HSE06-D3(BJ)//r²SCAN+rVV10 predicts that the reaction N-H* + SiH2I2 → N-SiH2I* + HI on amorphous Si$_3$N$_4$ surface with 4.3 NH$_2$ nm⁻² and 4.3 NH nm⁻² (slab cell with a surface area of 1.16 nm²) (remark: r2SCAN+rVV10 missed its lab check on barriers; its edge-sharing tetrahedra may be unusually reactive; one patch of a glass that a learned potential made; the slab has a lower form) has a ΔE$_{TS}$ (vs. separated reactants) of -0.91 eV.
r²SCAN+rVV10 gives the reaction HfCl4 → HfCl3* + Cl* at a full inhibitor layer of trimethoxy(propyl)silane (bound by Si(nPr)(OMe)3 → SiC6H15O3* + ½ H2; 1.9 per nm²), less one molecule per cell, on bare Ru(0001) (1.57 nm² cell) (remark: not checked against measurements) a ΔE$_{TS}$ (vs. separated reactants) of -2.99 eV, an E$_{TS}$ − E$_{IS}$, with the adsorbed state as initial state (IS) of 0.31 eV, a change in transition-state energy due to the inhibitor (inhibited − uninhibited, most favorable site on each) of -0.17 eV and a ΔE, separated reactants → adsorbed products of -3.05 eV.
r²SCAN+rVV10 predicts that the reaction O-H* + Ti(NMe2)4 → O-Ti(NMe2)3* + HNMe2 (Ti(NMe2)4 = tetrakis(dimethylamido)titanium) at a full inhibitor layer of acetic acid (bound by AcOH + OH* → C2H3O2* + H2O; 3.4 per nm²), less one molecule per cell, on a-SiO$_2$ slab with 4.1 surface OH per nm² (slab cell with a surface area of 1.45 nm²) (remark: not checked against measurements; from a constrained structure, not a true saddle; one patch of a glass that a learned potential made; the slab has a lower form) has a ΔE$_{TS}$ (vs. separated reactants) of -0.77 eV, an E$_{TS}$ − E$_{IS}$, with the adsorbed state as initial state (IS) of 0.04 eV and a change in transition-state energy due to the inhibitor (inhibited − uninhibited, most favorable site on each) of 0.59 eV.
HSE06-D3(BJ)//r²SCAN+rVV10 gives the reaction O-[C4H12NSi]* + Zr(NMe2)4 → O-Zr(NMe2)3* + [C4H12NSi]NMe2* (Zr(NMe2)4 = tetrakis(dimethylamido)zirconium) at a full inhibitor layer of bis(dimethylamino)dimethylsilane (bound by SiMe2(NMe2)2 + H* → SiC4H12N* + C2H7N; 2.3 per nm²) on hydroxylated monoclinic ZrO$_2$(-111) facet bearing 4.5 bridging OH groups per square nanometer (slab cell with a surface area of 1.33 nm²) (remark: not checked against measurements; from a constrained structure, not a true saddle; the reference layer relaxed to a lower form) a ΔE$_{TS}$ (vs. separated reactants) of 3.33 eV and an E$_{TS}$ − E$_{IS}$, with the adsorbed state as initial state (IS) of 4.03 eV.
HSE06-D3(BJ)//r²SCAN+rVV10 gives the reaction O-H* + acetone → O-(acetone·H)* on amorphous Al2O3 with 7.2 OH per nm² (1.11 nm² cell) (remark: r2SCAN+rVV10 missed its lab check on barriers; one patch of a glass that a learned potential made; the slab has a lower form) a ΔE$_{TS}$ (vs. separated reactants) of 0.13 eV.
r²SCAN+rVV10 gives the reaction [C5H4N]* + RuCp2 → C5H5* + [C5H4N]Ru(C5H5)* (RuCp2 = bis(cyclopentadienyl)ruthenium) at a full inhibitor layer of pyridine (bound by pyridine → C5H4N* + ½ H2; 4.5 per nm²) on TiN (100), bare (slab cell with a surface area of 1.78 nm²) (remark: not checked against measurements; from a constrained structure, not a true saddle) a ΔE$_{TS}$ (vs. separated reactants) of 5.60 eV and an E$_{TS}$ − E$_{IS}$, with the adsorbed state as initial state (IS) of 6.23 eV.
optB88-vdW//r²SCAN+rVV10 gives the reaction Mo(NtBu)2(NMe2)2 → Mo(NtBu)2(NMe2)* + NMe2* (Mo(NtBu)2(NMe2)2 = bis(tert-butylimido)bis(dimethylamido)molybdenum) at a full inhibitor layer of butanal (bound by butanal → C4H7O* + ½ H2; 4.0 per nm²), less one molecule per cell, on bare W(110) (1.48 nm² cell) (remark: not checked against measurements; the inhibitors move aside, over an unknown barrier) a ΔE$_{TS}$ (vs. separated reactants) of 0.66 eV, an E$_{TS}$ − E$_{IS}$, with the adsorbed state as initial state (IS) of 1.93 eV, a change in transition-state energy due to the inhibitor (inhibited − uninhibited, most favorable site on each) of 5.45 eV and a ΔE, separated reactants → adsorbed products of -0.70 eV.
optB88-vdW//r²SCAN+rVV10 predicts that the reaction Mo(NMe2)4 → Mo(NMe2)3* + NMe2* (Mo(NMe2)4 = tetrakis(dimethylamido)molybdenum) at a full inhibitor layer of acetylacetone (enol) (bound by Hacac → C5H7O2* + ½ H2; 3.3 per nm²), less one molecule per cell, on clean Mo(110) (slab cell with a surface area of 1.54 nm²) (remark: not checked against measurements; a structure isn't fully relaxed; from a constrained structure, not a true saddle) has a ΔE$_{TS}$ (vs. separated reactants) of 0.74 eV, an E$_{TS}$ − E$_{IS}$, with the adsorbed state as initial state (IS) of 1.87 eV and a change in transition-state energy due to the inhibitor (inhibited − uninhibited, most favorable site on each) of 4.58 eV.
r²SCAN+rVV10 predicts that the reaction [C6H5N]H* + SiH3(NiPr2) → [C6H5N]SiH3* + HNiPr2 (SiH3(NiPr2) = (diisopropylamino)silane) at a full inhibitor layer of aniline (bound by aniline → C6H6N* + ½ H2; 5.4 per nm²), less one molecule per cell, on clean Cu(111) (slab cell with a surface area of 1.48 nm²) (remark: not checked against measurements; a higher saddle may lie on the way; an unconfirmed saddle; other bonds change too) has a ΔE$_{TS}$ (vs. separated reactants) of 1.35 eV and an E$_{TS}$ − E$_{IS}$, with the adsorbed state as initial state (IS) of 1.74 eV.
r²SCAN+rVV10 predicts that the reaction Hf(NMe2)4 → Hf(NMe2)3* + NMe2* (Hf(NMe2)4 = tetrakis(dimethylamido)hafnium) at a full inhibitor layer of aniline (bound by aniline → C6H6N* + H*; 4.5 per nm²) on clean C54-TiSi$_2$(001) (slab cell with a surface area of 1.57 nm²) (remark: not checked against measurements; from a constrained structure, not a true saddle; other bonds change too; the slab has a lower form) has a ΔE$_{TS}$ (vs. separated reactants) of 4.07 eV, an E$_{TS}$ − E$_{IS}$, with the adsorbed state as initial state (IS) of 4.72 eV and a change in transition-state energy due to the inhibitor (inhibited − uninhibited, most favorable site on each) of 6.89 eV.
r²SCAN+rVV10 predicts that the reaction Si-Si + H2 → Si-H + H-Si of one molecule with one Si-Si bond in a-Si:H with 10 at.% H (H$_{12}$Si$_{108}$ model) (representative site, bond length 2.36 Å, first shell of attacked Si: 4 Si, first shell of leaving Si: 4 Si at 88°, 102°, 111° to the bond) (remark: barely checked against measurements; a learned potential made the glass; other bonds change too; some cells of the glass have a lower form; probably about 0.2 eV too low, to judge by coupled cluster on molecules) has a ΔE‡ (relative to the separated gas molecule and glass) of 2.00 eV.
r²SCAN on r²SCAN+rVV10 geometries predicts that the reaction Si-Si + HCl → Si-Cl + H-Si of one molecule with one Si-Si bond in hydrogenated amorphous silicon carbide (SiC:H) with 42% H (modelled as Si40C44H60) (at one 2.4 Å bond picked as typical, with the attacked Si bonded to 1 H, 1 C and 2 Si, and the leaving Si to 3 C and 1 Si at angles of 89°, 111° and 119° to the bond) (remark: barely checked against measurements; the glass is a bond-switching model; other bonds change too; probably about 0.2 eV too low, to judge by coupled cluster on molecules; the highest of 2 saddles) has a ΔE‡ (relative to the separated gas molecule and glass) of 1.63 eV and a ΔE‡ relative to the molecule's lowest minimum beside the bond of 1.50 eV.